Simulation summary

Task: estimate the PBEsol+DMFT result for monoclinic Ta4Co3Ir3Al6 (C2).
Answer: largest lasting moment of a d shell in the paramagnet 0.553 μB, largest instantaneous moment of a d shell 1.538 μB and mass enhancement of the quasiparticles 1.382

Task: estimate the rev-vdW-DF2 result for monoclinic SiSSe (P21/c).
Answer: onset of strong absorption (10 per μm) 3.203 eV, reflectance at 589 nm 21.82 %, refractive index at 589 nm 2.753, extinction coefficient at 589 nm 0.000, refractive index at 193 nm 2.409 and extinction coefficient at 193 nm 1.815